Calculated properties

A Hf atom (bonded to 8 O at 2.08 to 2.38 Å; 3.2 Å into the monoclinic HfO2(010) from the electrode's outer plane) in a stack of monoclinic HfO2(010) slab contacted on both sides by TiN(001), with a surplus of 7.5 O atoms nm⁻² was studied in r2SCAN ΔSCF (remark: atoms' shifts narrowly missed their lab check; one small model of the interface; the oxide's binding energies are probably too high), where its Hf 4f XPS binding energy difference (solid vs. Fermi level minus gas-phase HfF4 vs. vacuum level) equals -8.46 eV.